{"compound": "Y substituting for Ti at the head-to-tail 90° (101) domain wall in tetragonal PbTiO3", "system": "defect coordinates (0.5, 0.5, 0.5) referred to the nonpolar parent cell, charge q = -1, wall coverage of one defect per 89 Å²", "method": "r2SCAN+rVV10", "remark": "not checked against measurements; a lower bound", "barrier to domain-wall motion in the defect-free reference, same wall area [eV]": 0.043}
{"compound": "La dopant on the Hf site at the 180° (010) domain wall in orthorhombic Pca2_1 HfO2", "system": "tetragonal pattern maintained, polar layers aligned, -2% biaxial strain orthogonal to the polar axis, defect charge q = -1, located at (0, 0, 0) of the non-polar parent cell, one defect per 52 Å² of wall, oxygen staying within its cation tetrahedron as the wall moves", "method": "LDA on r2SCAN+rVV10 geometries", "remark": "not checked against measurements; may be far too low, as this method favours a form midway through the step", "barrier to domain-wall motion in the defect-free reference, same wall area [eV]": 0.064}